* Rh2HoGe2 [#139]: DFT (r2SCAN) ωp 4.2 eV, root-mean-square Fermi velocity 0.46 ×10⁶ m/s, spin-summed density of states at the Fermi energy 0.54 per eV per atom, λ 0.42, transport e-ph coupling strength (λtr) 0.47, phonon energy at 50% of the integrated transport EPC strength λtr 12 meV
* InRh2La2 [#127]: DFT (r2SCAN) ωp 2.8 eV, root-mean-square Fermi velocity 0.35 ×10⁶ m/s, spin-summed density of states at the Fermi energy 0.58 per eV per atom, λ 0.96, transport e-ph coupling strength (λtr) 0.99, phonon energy at 50% of the integrated transport EPC strength λtr 7.5 meV
* Mo2CoB2 [Immm]: DFT (r2SCAN) ħω_p,a 4.1 eV, plasma frequency along the b axis 4.8 eV, ħω_p,c 3.7 eV
* Ir2GaAl [P4/mmm]: PBEsol with spin–orbit coupling ħω_p,a 4.4 eV, ħω_p,c 4.1 eV
* ZrScN2 [#166]: DFT (r2SCAN) ωp 6.5 eV, root-mean-square Fermi velocity 0.89 ×10⁶ m/s, spin-summed density of states at the Fermi energy 0.24 per eV per atom, λ 0.54, transport e-ph coupling strength (λtr) 0.66, phonon energy at 50% of the integrated transport EPC strength λtr 38 meV
* Zr3O [#182]: DFT (r2SCAN) ħω_p,a 1.9 eV, ħω_p,c 3.3 eV
* Sc4InS2 [Cmcm]: DFT (r2SCAN) ħω_p,a 3.4 eV, plasma frequency along the b axis 2.7 eV, ħω_p,c 1.8 eV
* Y2VIr3 [R-3m]: DFT (r2SCAN) ωp 4.6 eV, root-mean-square Fermi velocity 0.51 ×10⁶ m/s, spin-summed density of states at the Fermi energy 0.56 per eV per atom, λ 0.32, transport e-ph coupling strength (λtr) 0.32, phonon energy at 50% of the integrated transport EPC strength λtr 17 meV
* TmPtIn [P-62m]: DFT (r2SCAN) ħω_p,a 3.2 eV, ħω_p,c 5.3 eV
* Pd6ScSb [#123]: DFT (r2SCAN) ωp 3.3 eV, root-mean-square Fermi velocity 0.45 ×10⁶ m/s, spin-summed density of states at the Fermi energy 0.31 per eV per atom, λ 0.35, transport e-ph coupling strength (λtr) 0.34, phonon energy at 50% of the integrated transport EPC strength λtr 10 meV
* IrRhLa2B2N2 [#115]: DFT (r2SCAN) ωp 3.7 eV, root-mean-square Fermi velocity 0.63 ×10⁶ m/s, logarithmic average phonon frequency ω_log 25 meV, coupling-weighted RMS phonon energy 44 meV, electron-phonon coupling constant λ times mean square phonon energy 510 meV², phonon energy at 50% of the integrated e-ph coupling strength λ 21 meV
* BiLaS [#129]: DFT (r2SCAN) ωp 5.1 eV, root-mean-square Fermi velocity 1.49 ×10⁶ m/s, logarithmic average phonon frequency ω_log 10 meV, coupling-weighted RMS phonon energy 13 meV, electron-phonon coupling constant λ times mean square phonon energy 39 meV², phonon energy at 50% of the integrated e-ph coupling strength λ 12 meV
* Zr2HfN [#36]: PBEsol with spin–orbit coupling ωp 2.6 eV, root-mean-square Fermi velocity 0.25 ×10⁶ m/s, spin-summed density of states at the Fermi energy 0.74 per eV per atom, λ 0.37, transport e-ph coupling strength (λtr) 0.39, phonon energy at 50% of the integrated transport EPC strength λtr 20 meV
* Pd2CaSi2 [#139]: DFT (r2SCAN) ħω_p,a 5.2 eV, ħω_p,c 5.6 eV
* NiAs-type BiNi: DFT (r2SCAN) ωp 6.4 eV, root-mean-square Fermi velocity 0.68 ×10⁶ m/s, spin-summed density of states at the Fermi energy 0.66 per eV per atom, λ 0.35, transport e-ph coupling strength (λtr) 0.37, phonon energy at 50% of the integrated transport EPC strength λtr 12 meV
* InNi2La2 [#127]: DFT (r2SCAN) ħω_p,a 3.4 eV, ħω_p,c 4.1 eV